First-principles data

formula & symmetry & theory & result \\
\hline
ullmannite-type PdSbS & - & r²SCAN & plasma frequency 2.44 eV; rms Fermi velocity 3.61 ×10⁵ m/s; resistivity times mean free path 34.0 ×10⁻¹⁶ Ω m² \\
Ta5W2 & R-3m & r²SCAN & plasma frequency 6.44 eV; rms Fermi velocity 5.50 ×10⁵ m/s; resistivity times mean free path 7.08 ×10⁻¹⁶ Ω m²; lowest plasma frequency 5.84 eV; highest plasma frequency 6.72 eV; resistivity times mean free path along best axis 6.48 ×10⁻¹⁶ Ω m² \\
Co3Ga2Al & P4/mmm & r²SCAN & plasma frequency 4.26 eV; rms Fermi velocity 5.14 ×10⁵ m/s; resistivity times mean free path 14.7 ×10⁻¹⁶ Ω m²; lowest plasma frequency 2.90 eV; highest plasma frequency 4.80 eV; resistivity times mean free path along best axis 11.4 ×10⁻¹⁶ Ω m² \\
Nb4W2Ge3C3 & C2/c & r²SCAN & plasma frequency 3.57 eV; rms Fermi velocity 3.81 ×10⁵ m/s; resistivity times mean free path 15.8 ×10⁻¹⁶ Ω m²; lowest plasma frequency 3.28 eV; highest plasma frequency 3.77 eV; resistivity times mean free path along best axis 14.3 ×10⁻¹⁶ Ω m² \\
MnRuZn2 & I4/mmm & r²SCAN & plasma frequency 5.37 eV; rms Fermi velocity 6.73 ×10⁵ m/s; resistivity times mean free path 12.1 ×10⁻¹⁶ Ω m²; lowest plasma frequency 5.14 eV; highest plasma frequency 5.80 eV; resistivity times mean free path along best axis 11.0 ×10⁻¹⁶ Ω m² \\
Sc4Pb2N & I4/mmm & r²SCAN & plasma frequency 2.02 eV; rms Fermi velocity 2.24 ×10⁵ m/s; resistivity times mean free path 28.9 ×10⁻¹⁶ Ω m²; lowest plasma frequency 1.86 eV; highest plasma frequency 2.10 eV; resistivity times mean free path along best axis 26.8 ×10⁻¹⁶ Ω m² \\
Hf2Zr3Co2 & C2/m & r²SCAN & plasma frequency 2.48 eV; rms Fermi velocity 2.16 ×10⁵ m/s; resistivity times mean free path 18.5 ×10⁻¹⁶ Ω m²; lowest plasma frequency 1.92 eV; highest plasma frequency 3.07 eV; resistivity times mean free path along best axis 12.5 ×10⁻¹⁶ Ω m² \\
MgRh2Si & P4/mmm & r²SCAN & plasma frequency 4.98 eV; rms Fermi velocity 5.88 ×10⁵ m/s; resistivity times mean free path 14.5 ×10⁻¹⁶ Ω m²; lowest plasma frequency 4.82 eV; highest plasma frequency 5.28 eV; resistivity times mean free path along best axis 9.79 ×10⁻¹⁶ Ω m² \\
Au2GaAl & R3m & r²SCAN & plasma frequency 7.74 eV; rms Fermi velocity 11.4 ×10⁵ m/s; resistivity times mean free path 9.79 ×10⁻¹⁶ Ω m²; lowest plasma frequency 7.64 eV; highest plasma frequency 7.94 eV; resistivity times mean free path along best axis 9.47 ×10⁻¹⁶ Ω m² \\
Mg2PdIn8 & P4/mmm & r²SCAN & plasma frequency 6.79 eV; rms Fermi velocity 10.8 ×10⁵ m/s; resistivity times mean free path 12.2 ×10⁻¹⁶ Ω m²; lowest plasma frequency 5.85 eV; highest plasma frequency 7.21 eV; resistivity times mean free path along best axis 11.1 ×10⁻¹⁶ Ω m² \\
Zr5BiAs2 & I4/mcm & r²SCAN & plasma frequency 2.08 eV; rms Fermi velocity 2.70 ×10⁵ m/s; resistivity times mean free path 33.1 ×10⁻¹⁶ Ω m²; lowest plasma frequency 1.92 eV; highest plasma frequency 2.39 eV; resistivity times mean free path along best axis 27.4 ×10⁻¹⁶ Ω m² \\
Pd2TiSi & Cmcm & r²SCAN & plasma frequency 3.48 eV; rms Fermi velocity 2.98 ×10⁵ m/s; resistivity times mean free path 13.3 ×10⁻¹⁶ Ω m²; lowest plasma frequency 2.80 eV; highest plasma frequency 3.80 eV; resistivity times mean free path along best axis 11.8 ×10⁻¹⁶ Ω m² \\
Zr2Co2In & Cmmm & r²SCAN & plasma frequency 2.80 eV; rms Fermi velocity 3.25 ×10⁵ m/s; resistivity times mean free path 21.7 ×10⁻¹⁶ Ω m²; lowest plasma frequency 1.81 eV; highest plasma frequency 3.68 eV; resistivity times mean free path along best axis 13.1 ×10⁻¹⁶ Ω m² \\
Mg2Ag5Au & Pbam & r²SCAN & plasma frequency 7.57 eV; rms Fermi velocity 11.8 ×10⁵ m/s; resistivity times mean free path 10.5 ×10⁻¹⁶ Ω m²; lowest plasma frequency 7.45 eV; highest plasma frequency 7.69 eV; resistivity times mean free path along best axis 10.2 ×10⁻¹⁶ Ω m² \\
RuTa3S6 & P6_322 & r²SCAN & plasma frequency 1.89 eV; rms Fermi velocity 2.53 ×10⁵ m/s; resistivity times mean free path 37.3 ×10⁻¹⁶ Ω m²; lowest plasma frequency 1.44 eV; highest plasma frequency 2.57 eV; resistivity times mean free path along best axis 23.1 ×10⁻¹⁶ Ω m² \\
Y12Ru3In2 & I4/mmm & r²SCAN & plasma frequency 2.09 eV; rms Fermi velocity 2.43 ×10⁵ m/s; resistivity times mean free path 32.1 ×10⁻¹⁶ Ω m²; lowest plasma frequency 1.93 eV; highest plasma frequency 2.39 eV; resistivity times mean free path along best axis 25.9 ×10⁻¹⁶ Ω m² \\